First-principles data

crystal  space group  case  functional  avg. distance from Ga to its 8 NNs [angstrom]
GaAlNi$_3$Ta  Pmmm  1/1 SL  r²SCAN  2.467